Calculated properties

Si3H8 at Ni-terminated Ni2Si(100) (δ phase, b < a < c axis convention) precovered by 2.9 PF3 per nm², in-plane cell area 1.05 nm² / r2SCAN+rVV10//rev-vdW-DF2 (remark: the same calculation in rev-vdW-DF2 missed its lab check on clean surfaces; the layer rearranges into a higher form than its reference, and a lower one may exist; an adsorbate has partly split; it may split as it lands) / surface binding energy of the adsorbate, Eb (negative if bound): -3.42 eV / adsorption energy difference from the bare surface (positive if weaker): 0.52 eV
a parallel bilayer of MgBr2 on ZrSe2 midway between AbC AbC and AbC BcA stacking, sites lettered from the bottom, anions in capitals, strained to a common lattice / optB86b-vdW (remark: not checked against measurements) / electrostatic potential offset between vacuum plateaus (top minus bottom): 123.2 mV
the reaction Al(CH3)3* → Al(CH3)2* + CH3* on Mo(110) precovered with 6.2 O per nm², 1.12 nm² cell / RPBE//rev-vdW-DF2 (remark: an adsorbed state may be short-lived) / intrinsic activation energy of the surface step, from the adsorbed reactant: 0.05 eV
a-SiO2 (4.1 OH/nm²), reaction (O)2Sn(NMe2)2* + H2O → (O)2Sn(NMe2)(OH)* + HNMe2 (co-reactant's ligand exchange; following O-H* + Sn(NMe2)4 → O-Sn(NMe2)3* + HNMe2 and then O-H* + O-Sn(NMe2)3* → (O)2Sn(NMe2)2* + HNMe2; the grafted Sn is bonded to two O of the surface), in-plane supercell area of 1.45 nm² / r2SCAN+rVV10 (remark: one patch of a glass that a learned potential made) / zero-point energy correction to the activation barrier from the adsorbed state: -0.07 eV / ZPE contribution to the barrier height measured from the separated reactants: 0.06 eV / vibrational zero-point contribution to the adsorption energy ΔE_ads in the pre-reaction complex: 0.13 eV / ΔE_ZPE of reaction, separated products minus separated reactants: 0.07 eV
polar orthorhombic HfO2 (space group Pca21), Sc_Hf-V_O complex, charge +2, spin 1/2, on the O site with 3 Hf at a mean 2.10 Å, about C1 symmetry, nucleus: O with 3 Hf at 2.10 to 2.14 Å, 2.59 Å from the atom with the most spin / DD-PBE0 on HSE06 geometries (remark: the electron may be partly the host's own) / ¹⁷O Fermi contact term: -6.34 MHz / axial component of the ¹⁷O hyperfine tensor, (A∥ − A_iso)/2: -6.80 MHz / e²qQ/h for ¹⁷O: 1.12 MHz / spin density integrated over the atom's Voronoi cell: 0.037 electrons
oxygen interstitial in the subsurface region of Pd(111), 3 O* per cell, areal density 5.0 nm⁻², weakest-binding one moved to its minimum-energy site in the first 2.15 Å under the surface, other O* staying adsorbed / rev-vdW-DF2 (remark: this method missed its lab check on pure metals) / energy relative to adsorbed O: 1.05 eV
amorphous In-Ga-Zn oxide (In:Ga:Zn = 1:2:1), O atom (bonded to 2 Ga and 1 Zn; to 3 Ga and 1 Zn without the defect; 2.26 Å from the defect) at an O vacancy (charge +2; the missing O was bonded to 1 In, 2 Ga and 1 Zn; nearest metals In at 2.2 Å, Ga at 2.3 Å, Ga at 2.3 Å, Zn at 2.4 Å and Ga at 3.2 Å) / HSE06 on r2SCAN geometries (remark: such values missed their lab check; a learned potential made the glass; includes a lasting rearrangement of the glass) / ¹⁷O quadrupole coupling C_Q (eQV_zz/h): 5.55 MHz
bixbyite In2O3 (space group Ia-3), Al on In's site next to Mg on In's site, charge 0, spin 1/2, on the In site with 6 O at a mean 2.18 Å and the In site with 6 O at a mean 2.19 Å, about C1 symmetry, nucleus: In with 6 O at 2.10 to 2.26 Å, 3.93 Å from the atom with the most spin / DD-PBE0 on HSE06 geometries (remark: a lower, rearranged state exists; the isotropic part lacks core polarization) / isotropic part of the ¹¹⁵In hyperfine interaction: -30.9 MHz / ¹¹⁵In anisotropic HF coupling A_aniso (A∥ = A_iso + 2A_aniso): 0.24 MHz